First-principles data

* NaKTeO₄ in Pmc2₁: r2SCAN theoretical density 4.10 g/cm3, E_hull (compound itself excluded from the hull) 45 meV atom⁻¹, atomisation energy per atom 3.73 eV per atom
* YP₁₂I₃ in P1̄: r2SCAN+rVV10 theoretical density 3.27 g/cm3, E_hull (compound itself excluded from the hull) 29 meV atom⁻¹, atomisation energy per atom 3.58 eV per atom
* AgHS in R3m: r2SCAN theoretical density 4.50 g/cm3, E_hull (compound itself excluded from the hull) 31 meV atom⁻¹, atomisation energy per atom 2.84 eV per atom
* CdZrB₂O₆ in R3̄c: r2SCAN theoretical density 4.81 g/cm3, atomisation energy per atom 6.31 eV per atom